{"compound": "rhombohedral perovskite AlLaO3", "system": "Sb_Al center, charge +2, atom: O with 1 Al at 1.93 Å, 1 Sb at 1.95 Å and 4 La at 2.54 to 3.04 Å, 1.9 Å from the defect", "method": "HSE06 ΔSCF on r2SCAN geometries", "remark": "such values missed their lab check", "O 1s core-level shift relative to the perfect crystal [eV]": 1.21}
{"compound": "ZrSSe (Se-Zr-S from the top) on HfSe2 in the AbC BcA stacking", "system": "stacking listed bottom to top, anions in uppercase, layers strained to a common in-plane lattice constant", "method": "DFT (LDA)", "remark": "not checked against measurements; rough, as the gap is nearly or fully closed", "valence band edge referenced to the upper vacuum level [eV]": -5.672, "conduction band edge Ec relative to the vacuum level on the upper side [eV]": -5.597}
{"compound": "Si2Ti", "space_group": "Fddd, #70", "system": "Bi_Si center, chemical-potential range limited by precipitation of the pure elements or by vacancies forming spontaneously, without other compounds as competing phases", "method": "RPBE on r2SCAN geometries", "remark": "not checked against measurements", "Bi impurity formation energy in the Ti-rich limit, referenced to bulk Bi [eV]": 1.64, "Bi impurity formation energy in the Si-rich limit, referenced to bulk Bi [eV]": 2.42}
{"compound": "ligand-exchange channel of the gas-phase Ir(CH2CHCH2)(CO)3 + SiH3N(CH3)2 reaction leading to Ir(N(CH3)2)(CO)3 + SiH3CH2CHCH2", "method": "PBE0-D3(BJ)//ωB97X-D3(BJ)", "remark": "not checked against measurements", "H(products) − H(reactants) at 298 K [kJ mol⁻¹]": 83.0}
{"compound": "free-standing (111) slab of polar orthorhombic (Pca21) HfO2 with 3 cation layers", "system": "polarization along c, fluorine substituted for oxygen 2:1 on both surfaces, 4 O replaced per surface per 45 Å² cell", "method": "r2SCAN+rVV10", "remark": "not checked against measurements; it may have no barrier to the lower form; only metastable", "mean bond length of oxygen with 3 cation neighbours on the positively polarised face [Å]": 2.05, "average Bader charge of O_3c on the P+ surface [e]": -1.25, "mean bond length of oxygen with 4 cation neighbours on the positively polarised face [Å]": 2.19, "average Bader charge of O_4c on the P+ surface [e]": -1.33}
{"compound": "α-quartz SiO2(10-10) with 7.6 vicinal silanols per nm², after replacing 2.3 OH per nm² by Cl", "system": "reaction OH(surface) + HCl(g) → Cl(surface) + H2O(g), 1.31 nm² surface cell", "method": "RPBE//r2SCAN+rVV10", "remark": "not checked against measurements", "avg. reaction energy, zero to current coverage [eV]": 0.51, "mean energy of reaction for raising the coverage from 0.8 per nm² to this value [eV]": 0.50}
{"compound": "amorphous InGaZnO4 with a low mass density of 5.24 g cm⁻³", "system": "O atom (bonded to 4 In; to 2 In and 1 Ga without the defect; 2.11 Å from the defect) at an O vacancy with one H 3.9 Å away (charge -1; as H on metal; the missing O was bonded to 2 In and 1 Ga; the metals nearest to the vacant site are In at 1.6 Å, In at 2.0 Å, In at 2.9 Å, In at 3.5 Å and Ga at 3.5 Å)", "method": "LAK on r2SCAN geometries", "remark": "such values missed their lab check; a learned potential made the glass; metals trap two of the electrons, and in HSE06 such forms are almost never as stable as charge +1", "C_Q(¹⁷O) [MHz]": 2.58}
{"compound": "Zn at the Σ5 (001) twist grain boundary in fcc Ir", "system": "one solute atom per 0.74 nm²", "method": "RPBE", "remark": "the same calculation in r2SCAN missed its lab check", "lowest segregation energy, referenced to a substitutional site in bulk Ir (negative values favour segregation) [eV]": -0.37}